First-principles data

formula; case; theory; remark; standard Gibbs energy change at 25 °C [kJ/mol]
aqueous conversion of [As(C3H2O4)(OH)4]⁻ (trigonal bipyramidal, singlet, ligand bound by 1 carboxyl O) to [As(C3H3O4)(OH)5]⁻ (octahedral, singlet, ligand bound by 1 carboxyl O, protonated at carboxyl O); "balanced by liquid water; ligand, in any protonation state: malonate"; ωB97M-V/SMD//B3LYP-D4 with 12 explicit outer waters and a learned potential's vibrations; "not checked against measurements; unsure by about 10 kJ/mol"; 19.0
aqueous conversion of [Hg(SO4)(H2O)5] (octahedral, singlet, ligand bound by 1 sulfuryl O) to [Hg(SO4)(H2O)4] (trigonal bipyramidal, singlet, ligand bound by 1 sulfuryl O); "balanced by liquid water; ligand, in any protonation state: sulfate"; r2SCAN-D4/SMD//B3LYP-D4 with no outer waters; not checked against measurements; 4.6
aqueous conversion of [ZrF(OH)2(H2O)4]⁺ (pentagonal bipyramidal, singlet) to [ZrF(OH)2(H2O)3]⁺ (octahedral, singlet); water gained or lost referenced to the liquid; r2SCAN-D4/SMD//B3LYP-D4 with no outer waters; not checked against measurements; -9.6
the aqueous conversion of [VOCl2(OH)(H2O)2] (distorted octahedral, singlet) to [VOCl2(OH)(H2O)] (square pyramidal, singlet); balanced by liquid water; LC-ωPBE-D3(BJ)/SMD//B3LYP-D4 with no outer waters; not checked against measurements; 4.4
aqueous conversion of [Pb(H2O)6]²⁺ (distorted pentagonal pyramidal, singlet) to [Pb(H2O)4]²⁺ (seesaw, singlet); water gained or lost referenced to the liquid; PBE0-D3(BJ)/SMD//B3LYP-D4 with no outer waters; not checked against measurements; -5.6
the aqueous conversion of [In(C3H4N2)(OH)(H2O)4]²⁺ (octahedral, singlet, ligand bound by 1 ring N, protonated at ring N) to [In(C3H4N2)(OH)(H2O)5]²⁺ (pentagonal bipyramidal, singlet, ligand bound by 1 ring N, protonated at ring N); "balanced by liquid water; ligand, in any protonation state: imidazole"; LC-ωPBE-D3(BJ)/SMD//B3LYP-D4 with no outer waters; not checked against measurements; 22.3
aqueous conversion of [Cu(C2H7NO)(H2O)]⁺ (linear, singlet, ligand bound by 1 amine N, protonated at alcohol O) to [Cu(C2H7NO)(H2O)]⁺ (T-shaped, singlet, ligand bound by 1 alcohol OH and 1 amine N, protonated at coordinated alcohol O); ligand, in any protonation state: ethanolamine; ωB97M-V/SMD//B3LYP-D4 with 12 explicit outer waters and a learned potential's vibrations; "not checked against measurements; unsure by about 10 kJ/mol"; 10.0
aqueous conversion of [Cu(H2O)6]²⁺ (octahedral, doublet) to [Cu(H2O)5]²⁺ (square pyramidal, doublet); water gained or lost referenced to the liquid; PBE0-D3(BJ)/SMD//B3LYP-D4 with no outer waters; not checked against measurements; 2.9